Simulation summary

1. Fe4TaW (F-43m): DFT (r2SCAN) unscreened Drude plasma energy 3.26 eV, lowest plasmon energy 10.84 eV, total solar absorptance of an opaque surface 38 %, T_vis of a 10 nm film 14 %, average interband ε₂ between 800 and 2500 nm 58
2. RhTi2Zn (P4/mmm): DFT (r2SCAN) unscreened Drude plasma energy 4.37 eV, minimum unscreened plasma energy over polarizations 3.93 eV, lowest plasmon energy 6.76 eV, localised surface plasmon Q factor (−ε_1/ε_2) for 633 nm light 0.27, total solar absorptance of an opaque surface 42 %, T_vis of a 10 nm film 28 %
3. Ho5Mg24 (I-43m): DFT (r2SCAN) unscreened Drude plasma energy 2.78 eV, lowest plasmon energy 11.31 eV, localised surface plasmon Q factor (−ε_1/ε_2) for 633 nm light 1.1, total solar absorptance of an opaque surface 26 %, T_vis of a 10 nm film 26 %, average interband ε₂ between 800 and 2500 nm 57
4. Co2NiPa (P4/mmm): DFT (r2SCAN) unscreened Drude plasma energy 4.19 eV, minimum unscreened plasma energy over polarizations 4.07 eV, lowest plasmon energy 12.28 eV, total solar absorptance of an opaque surface 48 %, T_vis of a 10 nm film 16 %, energy width ΔE of the hyperbolic window 0.00 eV
5. In3Pd7Pt2 (Fmmm): DFT (r2SCAN) unscreened Drude plasma energy 5.02 eV, minimum unscreened plasma energy over polarizations 4.62 eV, localised surface plasmon Q factor (−ε_1/ε_2) for 633 nm light 0.29, total solar absorptance of an opaque surface 37 %, T_vis of a 10 nm film 23 %, energy width ΔE of the hyperbolic window 0.00 eV
6. GaGeLa (Cc): DFT (r2SCAN) unscreened Drude plasma energy 2.18 eV, minimum unscreened plasma energy over polarizations 2.06 eV, lowest plasmon energy 13.97 eV, total solar absorptance of an opaque surface 47 %, T_vis of a 10 nm film 29 %, energy width ΔE of the hyperbolic window 0.00 eV
7. BaMg4Sn8 (I4/mmm): DFT (r2SCAN) unscreened Drude plasma energy 5.25 eV, minimum unscreened plasma energy over polarizations 5.19 eV, lowest plasmon energy 12.33 eV, localised surface plasmon Q factor (−ε_1/ε_2) for 633 nm light 0.78, total solar absorptance of an opaque surface 23 %, T_vis of a 10 nm film 15 %
8. DyGe2Pt2 (I4/mmm): DFT (r2SCAN) unscreened Drude plasma energy 5.33 eV, minimum unscreened plasma energy over polarizations 4.91 eV, lowest plasmon energy 14.87 eV, localised surface plasmon Q factor (−ε_1/ε_2) for 633 nm light 0.35, total solar absorptance of an opaque surface 41 %, T_vis of a 10 nm film 40 %
9. SrMgAgAu (R3m): DFT (r2SCAN) unscreened Drude plasma energy 5.65 eV, minimum unscreened plasma energy over polarizations 4.00 eV, lowest plasmon energy 8.02 eV, localised surface plasmon Q factor (−ε_1/ε_2) for 633 nm light 1.2, total solar absorptance of an opaque surface 28 %, T_vis of a 10 nm film 46 %
10. Bi5Pt (Cm): r2SCAN+rVV10 unscreened Drude plasma energy 3.94 eV, minimum unscreened plasma energy over polarizations 3.12 eV, lowest plasmon energy 15.24 eV, localised surface plasmon Q factor (−ε_1/ε_2) for 633 nm light 0.36, total solar absorptance of an opaque surface 31 %, T_vis of a 10 nm film 14 %
11. Mg2Pd2CuZn5 (P4/mbm): DFT (r2SCAN) unscreened Drude plasma energy 5.71 eV, minimum unscreened plasma energy over polarizations 5.44 eV, lowest plasmon energy 11.56 eV, localised surface plasmon Q factor (−ε_1/ε_2) for 633 nm light 1.7, total solar absorptance of an opaque surface 21 %, T_vis of a 10 nm film 30 %
12. ZrPd2P2 (P-3m1): DFT (r2SCAN) unscreened Drude plasma energy 5.75 eV, minimum unscreened plasma energy over polarizations 5.54 eV, lowest plasmon energy 19.32 eV, total solar absorptance of an opaque surface 45 %, T_vis of a 10 nm film 32 %, energy width ΔE of the hyperbolic window 0.00 eV
13. BMoW2 (Cmcm): DFT (r2SCAN) unscreened Drude plasma energy 4.43 eV, minimum unscreened plasma energy over polarizations 3.98 eV, total solar absorptance of an opaque surface 39 %, T_vis of a 10 nm film 15 %, energy width ΔE of the hyperbolic window 0.00 eV, average interband ε₂ between 800 and 2500 nm 47
14. RhSnTi (P63/mmc): DFT (r2SCAN) unscreened Drude plasma energy 3.47 eV, minimum unscreened plasma energy over polarizations 3.36 eV, lowest plasmon energy 18.52 eV, localised surface plasmon Q factor (−ε_1/ε_2) for 633 nm light 0.06, total solar absorptance of an opaque surface 44 %, T_vis of a 10 nm film 32 %
15. ScPtZn11 (C2/m): DFT (r2SCAN) unscreened Drude plasma energy 5.17 eV, minimum unscreened plasma energy over polarizations 4.86 eV, lowest plasmon energy 12.74 eV, localised surface plasmon Q factor (−ε_1/ε_2) for 633 nm light 0.38, total solar absorptance of an opaque surface 33 %, T_vis of a 10 nm film 24 %
16. Ca5S6Y (C2/m): DFT (r2SCAN) unscreened Drude plasma energy 2.96 eV, minimum unscreened plasma energy over polarizations 2.91 eV, lowest plasmon energy 1.35 eV, width of the transparent region above the plasmon frequency 2.60 eV, total solar absorptance of an opaque surface 71 %, T_vis of a 10 nm film 96 %
17. AlInSn2Sr3 (Imm2): DFT (r2SCAN) unscreened Drude plasma energy 2.35 eV, minimum unscreened plasma energy over polarizations 1.00 eV, lowest plasmon energy 0.64 eV, onset of interband transitions 0.62 eV, width of the transparent region above the plasmon frequency 0.00 eV, total solar absorptance of an opaque surface 57 %
18. LiS6Ti3 (P-3m1): r2SCAN+rVV10 unscreened Drude plasma energy 2.37 eV, minimum unscreened plasma energy over polarizations 0.56 eV, lowest plasmon energy 0.66 eV, width of the transparent region above the plasmon frequency 0.00 eV, total solar absorptance of an opaque surface 65 %, T_vis of a 10 nm film 42 %
19. CrMnV2 (P4/mmm): DFT (r2SCAN) unscreened Drude plasma energy 5.08 eV, minimum unscreened plasma energy over polarizations 5.03 eV, lowest plasmon energy 10.24 eV, total solar absorptance of an opaque surface 44 %, T_vis of a 10 nm film 19 %, energy width ΔE of the hyperbolic window 0.00 eV
20. AgGeSTe (Cm): r2SCAN+rVV10 unscreened Drude plasma energy 3.53 eV, minimum unscreened plasma energy over polarizations 0.66 eV, lowest plasmon energy 15.55 eV, onset of interband transitions 0.41 eV, total solar absorptance of an opaque surface 61 %, T_vis of a 10 nm film 55 %
21. Ba3Sn4Zn4 (Immm): DFT (r2SCAN) unscreened Drude plasma energy 2.48 eV, minimum unscreened plasma energy over polarizations 1.14 eV, lowest plasmon energy 10.77 eV, total solar absorptance of an opaque surface 50 %, T_vis of a 10 nm film 20 %, energy width ΔE of the hyperbolic window 0.20 eV
22. Ga4Ni5Sr2 (Fmmm): DFT (r2SCAN) unscreened Drude plasma energy 3.15 eV, minimum unscreened plasma energy over polarizations 2.21 eV, lowest plasmon energy 12.91 eV, localised surface plasmon Q factor (−ε_1/ε_2) for 633 nm light 0.52, total solar absorptance of an opaque surface 41 %, T_vis of a 10 nm film 42 %
23. CaGe4NaRh4 (P4/mmm): DFT (r2SCAN) unscreened Drude plasma energy 4.18 eV, minimum unscreened plasma energy over polarizations 3.82 eV, lowest plasmon energy 14.90 eV, total solar absorptance of an opaque surface 47 %, T_vis of a 10 nm film 29 %, energy width ΔE of the hyperbolic window 0.00 eV
24. Ag4S8Sb3 (R-3m): DFT (r2SCAN) unscreened Drude plasma energy 2.50 eV, minimum unscreened plasma energy over polarizations 2.30 eV, lowest plasmon energy 1.05 eV, width of the transparent region above the plasmon frequency 0.00 eV, total solar absorptance of an opaque surface 67 %, T_vis of a 10 nm film 54 %